Task: estimate the HSE06 result for a (0 1 0)-oriented Ba₂SrAg surface (Pnma) (t_film = 11.1 Å).
Answer: average DOS within approximately ±0.2 eV of the Fermi level 1.142 states/eV per atom

Q: What does r²SCAN give for Hf₆GaBi₂ (P-62m)?
A: The average DOS within approximately ±0.2 eV of the Fermi level is 0.312 states/eV per atom.

Task: estimate the AM05 result for S replacing N (S_N) (site 6 of 8) in ZrTa₄Nb₃N₈ (P3m1) (12.5% S substitution).
Answer: average DOS within approximately ±0.4 eV of the Fermi level 0.356 states/eV per atom

Task: estimate the PBEsol+D3(BJ) result for Cs replacing Rb (Cs_Rb) in RbAgC₂ (P4/mmm) (1 of 8 replaced) (remark: doubtful: it includes the strain energy of another functional's geometry).
Answer: energy of substitution 0.04 eV

Q: What does r²SCAN+rVV10 give for Ni replacing Co (Ni_Co) in V₂Mn₃CoSi₂ (R3m) (1 of 4 replaced)?
A: The average DOS within approximately ±0.4 eV of the Fermi level is 0.469 states/eV per atom.

Task: estimate the HSE06 result for a (11-20)-oriented silver indium selenide surface (R-3m) (t_film = 5.9 Å).
Answer: E_vac − EF 4.88 eV

Q: What does SevenNet-l3i5 (machine-learned potential) give for Ge replacing Sb (Ge_Sb) (8-fold site) in CuZr₂Sb₃ (P-4m2) (1 of 12 replaced)?
A: The energy of substitution is 0.32 eV.

Task: estimate the r²SCAN result for Bi replacing Si (Bi_Si) (9-fold site) in pentatantalum trisilicide (Fmmm) (1 of 12 replaced).
Answer: energy of substitution 5.28 eV